Formula	Space group	Case	Functional	Remark	Result
InGa3Se2S2	P3m1, No. 156	-	PBE+D3(BJ)	-	C13 10.52 GPa; C33 37.99 GPa; C44 9.36 GPa
Mg2PBr	P3m1, No. 156	-1.2% (0001) biaxial strain	GGA-PBE	without LO-TO splitting	highest optical phonon frequency at Γ 328 cm^-1
Ca2WTeO8	I-4, No. 82	-3% biaxial (100) strain at constant perpendicular cell length	r2SCAN meta-GGA	-	mean distance to the closest neighbouring atom 1.904 Å; min. O–1NN distance 1.796 Å; distance from O to its farthest first-shell neighbor 1.824 Å
MnFe2Co2	Imm2	-	GGA-PBEsol	doubtful	atomic volume 10.3 Å³ per atom
ScGaAl2O6	Cm, No. 8	-	SevenNet-0+D3(BJ) (machine-learned potential)	-	lowest q = 0 optical phonon frequency ν_opt (minus sign if imaginary) 20.96 cm^-1
MoO3	-	freestanding sheet, ε_biax = +1% in plane	TPSS	-	calculated bandgap 1.88 eV
ordered MgSe0.25Te0.75	P3m1, No. 156	-	GGA-PBEsol	without LO-TO splitting	highest optical phonon frequency at Γ 301 cm^-1
GaS	-	freestanding sheet, in the GaSe lattice	r2SCAN meta-GGA	-	mean distance to the closest neighbouring atom 2.389 Å; thickness excluding van der Waals radii 4.423 Å; mean distance between the sulfur site and the 3 closest atoms 2.389 Å